DFT results

At the HSE06, as a correction to r²SCAN+rVV10 level, monoclinic Cu2CdSiTe2S2 (100) (space group C2, No. 5) shows an ionisation energy by HSE06 of 5.07 eV and an electron affinity by HSE06 at the most stable face of 3.41 eV.
According to HSE06, orthorhombic ZrSnSe4 (space group Imm2, No. 44) has a calculated band gap of 1.20 eV.
At the r²SCAN, harmonic level, spinel ZnRh2O4 (element: O) shows a lowest optical phonon at Γ (negative if imaginary) by r2SCAN of 170 cm⁻¹, a highest phonon at Γ without the LO shift by r2SCAN of 619 cm⁻¹, a lowest phonon among the waves that double the cell (negative if imaginary) by r2SCAN of 92 cm⁻¹, a most imaginary phonon (negative, or 0 if there is none) by r2SCAN of 0 cm⁻¹, a top of the phonon spectrum by r2SCAN of 628 cm⁻¹ and a mean phonon frequency by r2SCAN of 385 cm⁻¹.
At the r²SCAN, with a core hole level, BiIn(BO3)2 (space group C2) (element: B) shows a mean B 1s binding energy with a core hole of 188.82 eV and a range of the B 1s binding energies over the sites of 0.00 eV.
At the r²SCAN level, orthorhombic Y2NbCo2 (112) (space group Immm, No. 71) shows a work function of 3.66 eV.
According to r²SCAN, tetragonal LiHfGe (space group P4/nmm, No. 129) has a net magnetic moment of 0.00 μB per atom.
In the lab, MgAl2O4 (spinel, Fd-3m) shows a mean surface energy of 1.8 J/m² (surface enthalpy, derived indirectly, oxide melt solution calorimetry). At the r²SCAN level, the (110) surface of MgAl2O4 (space group P4122) shows a surface energy of 1.46 J/m².
According to r²SCAN, Mn5Fe (space group P-3m1) has a largest atomic moment of 3.81 μB, a magnetisation of 0.32 T, a size of the spin polarisation at Fermi level of 20 % and a lead of parallel spins over the best other order of -174 meV per magnetic atom.